Simulation summary

With r²SCAN (VASP, unrelaxed, k points: 2), we obtain for As substituting for Ge in an amorphous Ti0.62(Si,Ge)0.38 contact film on Si0.5Ge0.5 (sample 1, site 7, 8 Ti and 1 Si neighbors) a segregation energy ΔE_seg vs. bulk of -1.35 eV and a ΔΦ_Bn of -0.001 eV.
Calculations on the Sb-on-Si defect in atomic layer 4 (site 1, next to 4 Si atoms) of the Si/amorphous Mo0.33Si0.67 junction, sample 2 with r²SCAN (our DFT code, on VASP's structure) yield a segregation energy ΔE_seg vs. bulk of -0.5 eV and a ΔΦ_Bn of -0.747 eV.